DFT results

We ran r²SCAN on Ba2IrPtSe6 (space group Fm-3m) (at 4 GPa) and found that its mean density of states in a window of roughly ±0.2 eV centred on E_F is 1.043 states/eV per atom.

When Mn2Pb3Se3Te2 (space group R-3m) is calculated with PBEsol, the mean density of states in a window of roughly ±0.2 eV centred on E_F is 0.103 states/eV per atom, the near-E_F spin polarization is -38.27 % and the maximum local spin moment is 4.318 μ_B.

When ordered PtGe0.5Si0.5 (space group Pmma) is calculated with r²SCAN, the mean density of states in a window of roughly ±0.2 eV centred on E_F is 0.168 states/eV per atom.

When ZnSbP (space group R3m) (on the lattice of HgSbP) is calculated with TASK, the mean density of states in a window of roughly ±0.2 eV centred on E_F is 0.355 states/eV per atom and the mean Fermi velocity ⟨v_F⟩ is 7.455 10⁵ m/s.

We ran HSE06 on TaNb2WC4 (space group R3m) (on the lattice of ZrNb2WC4) and found that its mean density of states in a window of roughly ±0.2 eV centred on E_F is 0.293 states/eV per atom.

When CeGaO3 (cerium gallate) (space group Pm-3m) is calculated with PBEsol+D3, the mean density of states in a window of roughly ±0.2 eV centred on E_F is 2.368 states/eV per atom, the near-E_F spin polarization is 99.98 % and the maximum local spin moment is 0.939 μ_B.

When Ga2AlNAs2 (space group P-3m1) (on the lattice of In2AlNAs2) is calculated with WC, the mean density of states in a window of roughly ±0.2 eV centred on E_F is 0.419 states/eV per atom.

We ran HSEsol on CoPdB2 (space group Pmc21) and found that its mean density of states in a window of roughly ±0.2 eV centred on E_F is 0.359 states/eV per atom.

When Pd5Cu4 (space group I4/mmm) (+1% biaxial strain in the (100) plane) is calculated with HSE06, the mean density of states in a window of roughly ±0.2 eV centred on E_F is 0.328 states/eV per atom, the strain energy per atom is 1.946 meV atom⁻¹ and the average in-plane normal stress (+ tensile, − compressive) is 2.252 GPa.

We ran LAK on TaTiPt2 (space group P4/mmm) and found that its mean density of states in a window of roughly ±0.2 eV centred on E_F is 1.016 states/eV per atom and its mean Fermi velocity ⟨v_F⟩ is 4.419 10⁵ m/s.

We ran TM on PtTaS2Se2 (space group C2/m) (on the lattice of HfTaS2Se2) and found that its mean density of states in a window of roughly ±0.2 eV centred on E_F is 0.586 states/eV per atom.

When ZrSe3 (space group Cmcm) (on the lattice of TiSe3) is calculated with HSE06+D3(BJ), the mean density of states in a window of roughly ±0.2 eV centred on E_F is 0.059 states/eV per atom.

When In5N3As2 (space group I4/mmm) (at 6 GPa) is calculated with PBEsol, the mean density of states in a window of roughly ±0.2 eV centred on E_F is 0.356 states/eV per atom.

We ran rev-vdW-DF2 on YPdSi (space group P63/mmc) and found that its mean density of states in a window of roughly ±0.2 eV centred on E_F is 0.714 states/eV per atom.

When YPd4Cu2Si (space group R-3m) (+0.75% biaxial strain in the (0001) plane) is calculated with PBEsol, the mean density of states in a window of roughly ±0.2 eV centred on E_F is 0.474 states/eV per atom, the strain energy per atom is 1.282 meV atom⁻¹ and the average in-plane normal stress (+ tensile, − compressive) is 1.803 GPa.

When V5ReRu4 (space group P4/mmm) is calculated with PBEsol, the mean density of states in a window of roughly ±0.2 eV centred on E_F is 1.383 states/eV per atom, the Hill-averaged shear modulus G_H is 105.8 GPa, the modulus of elasticity (Hill average) is 281.9 GPa, the elastic stiffness c11 is 407.3 GPa, the elastic stiffness c12 is 221.3 GPa and the elastic stiffness c13 is 215.2 GPa.

When C54 titanium digermanide is calculated with PBEsol, the mean density of states in a window of roughly ±0.2 eV centred on E_F is 0.360 states/eV per atom.

We ran PBEsol+SOC on Au2AgCo2Zn2 (space group C2/m) and found that its mean density of states in a window of roughly ±0.2 eV centred on E_F is 0.809 states/eV per atom, its maximum local spin moment is 1.531 μ_B and its largest absolute orbital contribution to an atom's magnetic moment is 0.106 μ_B.

When Ta2MoGe2Si4 (space group C2) (at 6 GPa) is calculated with LAK, the mean density of states in a window of roughly ±0.2 eV centred on E_F is 0.277 states/eV per atom.

When Au5Co (space group Cmmm) is calculated with LDA (VWN), the mean density of states in a window of roughly ±0.2 eV centred on E_F is 1.167 states/eV per atom, the near-E_F spin polarization is -73.70 % and the maximum local spin moment is 1.667 μ_B.

When TaW2Al6 (space group C222) is calculated with AM05, the mean density of states in a window of roughly ±0.2 eV centred on E_F is 0.719 states/eV per atom.

When SmRuGe (space group P4/nmm) (on the lattice of SmFeGe) is calculated with PBEsol, the mean density of states in a window of roughly ±0.2 eV centred on E_F is 3.616 states/eV per atom, the near-E_F spin polarization is 86.73 % and the maximum local spin moment is 5.629 μ_B.

We ran LAK on beta-Cr2N (space group P-31m) (+3% uniaxial strain along [1-100]) and found that its mean density of states in a window of roughly ±0.2 eV centred on E_F is 0.943 states/eV per atom.

We ran LDA (VWN) on TiS2 (titanium disulfide) (space group P63/mmc) and found that its mean density of states in a window of roughly ±0.2 eV centred on E_F is 0.438 states/eV per atom.